DFT results

crystal; symmetry; case; functional; remark; result
CsAlTe3; No. 14; Ba_Cs, 1 in 8; DFT (PBEsol); -; "total spin moment ms of the cell 1 μB; maximum local spin moment 0.239 μB"
WMoS2Te2; R3m; Sb substituting for Mo, 1 in 4; r2SCAN meta-GGA; doubtful: the moment doesn't fit the electron count, so bands are partly filled on this k-mesh; "total spin moment ms of the cell 0.778 μB; maximum local spin moment 0.088 μB"
Mg3Nb6O11; P-3m1; Rh substituting for Mg (4-fold site), 1 in 6; PBEsol+SOC; -; "total spin moment ms of the cell 2.981 μB; maximum local spin moment 1.740 μB; highest atom-resolved orbital moment mL in absolute value 0.316 μB"
MoV4SSe9; No. 160; v_V (q = 0) (site 4 of 4), 45-atom cell; HSE12; -; "total spin moment ms of the cell 7.001 μB; maximum local spin moment 1.447 μB"